Task: estimate the r2SCAN meta-GGA result for an atomically thin sheet of ordered In0.5Ga0.5Te (remark: doubtful).
Answer: E_vac − E_CBM 3.96 eV

Task: estimate the r2SCAN meta-GGA result for an atomically thin sheet of MgAl2Se4.
Answer: E_vac − E_CBM 3.20 eV

Task: estimate the r2SCAN meta-GGA result for an atomically thin sheet of ordered In0.5Ga0.5S (fixed InGaSe2 cell) (remark: doubtful).
Answer: E_vac − E_CBM 4.92 eV

Q: What does r2SCAN meta-GGA give for an atomically thin sheet of BiSbSe2Te (biaxial strain ε∥ = -2%)?
A: The E_vac − E_CBM is 4.44 eV.

Task: estimate the rSCAN result for an atomically thin sheet of SnO.
Answer: E_vac − E_CBM 2.46 eV

Q: What does DFT (PBEsol) give for a sheet of MoSe2?
A: The E_vac − E_CBM is 3.78 eV.

Task: estimate the DFT-LDA result for a sheet of GaTe.
Answer: E_vac − E_CBM 3.79 eV

Task: estimate the DFT (PBEsol) result for a sheet of WMoS4 (+2% uniaxial strain along a shortest lattice vector).
Answer: E_vac − E_CBM 4.12 eV

Q: What does DFT (PBEsol) give for an atomically thin sheet of InSe (biaxial strain ε∥ = +3%)?
A: The E_vac − E_CBM is 3.83 eV.

Task: estimate the DFT (PBEsol) result for an atomically thin sheet of Bi (remark: doubtful: the k-points may have missed a band edge, or a crossing of bands).
Answer: E_vac − E_CBM 3.55 eV

Q: What does DFT (PBEsol) give for an atomically thin sheet of GaSbSe2Te (remark: doubtful)?
A: The E_vac − E_CBM is 5.21 eV.

Task: estimate the HSE06 hybrid DFT result for an atomically thin sheet of ordered BiSbSe0.5Te2.5 (remark: doubtful).
Answer: E_vac − E_CBM 4.39 eV

Task: estimate the DFT (PBE) result for an atomically thin sheet of Bi2OSe2 (fixed Bi2OS2 cell).
Answer: E_vac − E_CBM 3.99 eV

Task: estimate the PW91 result for an atomically thin sheet of ordered Hf0.5Ti0.5SSe (+1.5% uniaxial strain along the shortest lattice vector).
Answer: E_vac − E_CBM 5.44 eV

Task: estimate the DFT-LDA result for an atomically thin sheet of ordered GeS0.5Se0.5 (remark: doubtful).
Answer: E_vac − E_CBM 3.60 eV

Task: estimate the PBE+U result for an atomically thin sheet of CoBr2.
Answer: E_vac − E_CBM 4.61 eV

Q: What does HSE06@PBE give for an atomically thin sheet of PbO (biaxial strain ε∥ = +0.5%)?
A: The E_vac − E_CBM is 1.83 eV.

Q: What does r2SCAN meta-GGA give for an atomically thin sheet of ordered PbS0.5Se0.5 (uniaxial ΔL/L0 = -2% along the in-plane direction orthogonal to a shortest lattice vector) (remark: doubtful)?
A: The E_vac − E_CBM is 2.76 eV.

Q: What does DFT (PBE) give for an atomically thin sheet of ZrSSe (remark: doubtful)?
A: The E_vac − E_CBM is 5.10 eV.

Q: What does DFT (PBE) give for an atomically thin sheet of ordered SnGePI0.5Br0.5 (biaxial strain ε∥ = -1.5%) (remark: doubtful)?
A: The E_vac − E_CBM is 4.24 eV.

Task: estimate the r2SCAN meta-GGA result for an atomically thin sheet of ordered Hf0.4Zr0.6S2 (biaxial strain ε∥ = +1.2%).
Answer: E_vac − E_CBM 5.15 eV

Q: What does optB88-vdW give for a sheet of SnSSe (remark: doubtful)?
A: The E_vac − E_CBM is 5.62 eV.

Q: What does HSE06@PBE give for a sheet of Sb2Te3 (+0.5% biaxial strain in its plane)?
A: The E_vac − E_CBM is 4.00 eV.

Q: What does r2SCAN meta-GGA give for an atomically thin sheet of BiSbBr6?
A: The E_vac − E_CBM is 4.05 eV.